Simulation summary

PBE run on Mg2CdZn2O5 [R3m, rhombohedral] finished: mean electron mass = 0.20 electron masses